formula & system & theory & remark & result \\
\hline
C_i point defect near the interface of a-Al$_2$O$_3$ on a-InGaZn$_4$O$_7$ & a-Al$_2$O$_3$, distance to interface 2 = 2.0 Å, q = +2: bonds to 1 Al + 2 O, q = 0: bonds to 2 Al + 1 O & DFT (r2SCAN) & one site in one model; one charge is only metastable; not converged with the cell's size; the same calculation in HSE06 missed its lab check & transition level above valence band of amorphous InGaZn4O7 (+1/0) 1.80 eV \\
nitrogen substituting for oxygen near the interface of amorphous HfO$_2$ on amorphous InGaZn$_4$O$_7$ & 0.2 Å deep in the a-InGaZn$_4$O$_7$ layer measured from interface 2, bonded to 2 Hf and 1 Zn & hybrid DFT (HSE06) & one site in one model; one charge is only metastable; the glass itself may hold the carrier; this method missed its lab check & transition level above valence band of amorphous InGaZn4O7 (+1/0) 2.51 eV; transition level below conduction band of amorphous InGaZn4O7 (+1/0) -0.04 eV; transition level above valence band of amorphous HfO2 (+1/0) 2.53 eV; transition level below conduction band of amorphous HfO2 (+1/0) 3.02 eV; transition level above valence band of amorphous InGaZn4O7 (0/-1) 2.66 eV; transition level below conduction band of amorphous InGaZn4O7 (0/-1) -0.19 eV \\